First-principles data

ordered MgGa0.5Al1.5O4 [R3m, rhombohedral], +1.2% biaxial strain in the (10-10) plane by r²SCAN => electron effective mass m* 0.36 m_e
Ba3SSe2 [Immm, orthorhombic], +4.5% shear strain between [001] and [100] by HSE06 (remark: doubtful) => electron effective mass m* 0.42 m_e
orthorhombic perovskite ZnGeO3 by PBEsol => electron effective mass m* 0.22 m_e
BaCaSn2O6 [Amm2] by PBEsol => electron effective mass m* 0.19 m_e
In2ZrCl6 [R-3, rhombohedral] by HLE17 => electron effective mass m* 2.64 m_e
Ba2HgP2 [Cmc21] by WC => electron effective mass m* 0.16 m_e
Na2UO4 [Pbam, orthorhombic], +4.5% shear strain between [010] and [100] by HSE06 (remark: doubtful) => electron effective mass m* 7.36 m_e
C2N2Te4 [P21/c, monoclinic] by optB86b-vdW => electron effective mass m* 0.99 m_e
Cs2CuRhF6 [Fm-3m, cubic] by r²SCAN => electron effective mass m* 1.27 m_e
C4H4N8 [P21/c, monoclinic] by BEEF-vdW => electron effective mass m* 1.98 m_e
Rb3TaSeTe3 [R3m, rhombohedral] by rSCAN => electron effective mass m* 0.99 m_e
ordered Cs0.5K0.5Te0.5Se0.5 [P3m1, trigonal], +2.4% uniaxial strain along [11-20] by HSE06 => electron effective mass m* 0.35 m_e